First-principles data

[r2SCAN] Sm2O2Te (I4/mmm): largest phonon frequency in the Brillouin zone = 575 cm^-1, maximum ω_LO(Γ) = 546 cm^-1, arithmetic mean of the phonon frequencies = 239 cm^-1, Debye temp. (from avg. phonon frequency) = 458 K, widest gap in the phonon density of states = 122 cm^-1, ZPVE = 44.4 meV/atom
[r2SCAN] SrAlTaO5 (C2/c): largest phonon frequency in the Brillouin zone = 942 cm^-1, arithmetic mean of the phonon frequencies = 386 cm^-1, Debye temp. (from avg. phonon frequency) = 740 K, widest gap in the phonon density of states = 43 cm^-1, ZPVE = 71.7 meV/atom, specific heat at constant volume at 298 K = 0.391 J/g·K
[r2SCAN] Ag3(SeO4)F (P-43m): largest phonon frequency in the Brillouin zone = 853 cm^-1, maximum ω_LO(Γ) = 849 cm^-1, arithmetic mean of the phonon frequencies = 262 cm^-1, Debye temp. (from avg. phonon frequency) = 502 K, widest gap in the phonon density of states = 389 cm^-1, ZPVE = 48.7 meV/atom
[r²SCAN+rVV10] MnTiS4 (P2/m) (remark: has imaginary modes; may be too low, without LO-TO splitting): largest phonon frequency in the Brillouin zone = 390 cm^-1
[r²SCAN+rVV10] SrCaMgSbAs (Cmc21): largest phonon frequency in the Brillouin zone = 293 cm^-1, maximum ω_LO(Γ) = 292 cm^-1, arithmetic mean of the phonon frequencies = 149 cm^-1, Debye temp. (from avg. phonon frequency) = 286 K, widest gap in the phonon density of states = 0 cm^-1, ZPVE = 27.8 meV/atom
[r2SCAN] HfOS (P213): largest phonon frequency in the Brillouin zone = 633 cm^-1, maximum ω_LO(Γ) = 633 cm^-1, arithmetic mean of the phonon frequencies = 294 cm^-1, Debye temp. (from avg. phonon frequency) = 565 K, widest gap in the phonon density of states = 146 cm^-1, ZPVE = 54.8 meV/atom
[r2SCAN] IrSbTe (P213): largest phonon frequency in the Brillouin zone = 219 cm^-1, maximum ω_LO(Γ) = 219 cm^-1, arithmetic mean of the phonon frequencies = 153 cm^-1, Debye temp. (from avg. phonon frequency) = 294 K, widest gap in the phonon density of states = 0 cm^-1, ZPVE = 28.5 meV/atom
[r²SCAN+U] YNi2SbO6 (R3): largest phonon frequency in the Brillouin zone = 691 cm^-1, maximum ω_LO(Γ) = 689 cm^-1, arithmetic mean of the phonon frequencies = 356 cm^-1, Debye temp. (from avg. phonon frequency) = 683 K, widest gap in the phonon density of states = 23 cm^-1, ZPVE = 66.2 meV/atom